Within r2SCAN meta-GGA, an Mo atom inserted into amorphous Ta3N5 (charge +6, mean over cells' lowest sites) (remark: this method missed its lab check; a learned potential made the glass) is found to have a distance from Mo to its nearest atom of 1.83 Å.